formula	space group	system	theory	remark	result
WCr₅	C2/m, monoclinic	-	HSE12s	-	computed band gap 0.00 eV
HfZr₂N(100) surface	Immm, orthorhombic	9.9 Å film	DFT-r2SCAN	-	surface energy 2.35 J/m2
Rh₂Sn₃(11-20) surface	P6₃/mmc, hexagonal	6.3 Å film	PET-MAD-S 1.6 (machine-learned potential)	-	surface energy 1.16 J/m2
V₅S₄(101) surface	I4/m, tetragonal	8.8 Å film	DFT-r2SCAN	-	mean distance to the nearest neighbour 2.311 Å; distance between the film's outermost nuclei 7.688 Å; shortest distance between two atoms 2.208 Å
beta-selenium(IV) oxide	Pmc2₁, orthorhombic	Sn dopant on a Se site (Sn_Se) (site 1 of 2), 1 in 16	HSE06+D3(BJ)	doubtful: it includes the strain energy of another functional's geometry	substitution energy -2.10 eV
SrYCuSe₃	Cmcm, orthorhombic	-	DFT-r2SCAN	-	lattice constant a 4.087 Å; lattice constant b 13.55 Å; lattice constant c 10.62 Å
V₃Ir	Fm-3m, cubic	-	DFT-r2SCAN	-	density of states within about 0.4 eV of the Fermi level 0.719 states/eV per atom
Hf₂Zn₃	Cmcm, orthorhombic	-	DFT-PBEsol	without LO-TO splitting	highest zone-center phonon frequency 263 cm-1